Computed values

Crystal; Space group; Method; Average volume per atom [Å³ per atom]
TiPtS4; #164; r2SCAN+D3(BJ); 19
AgCu5; #155; OFR2; 12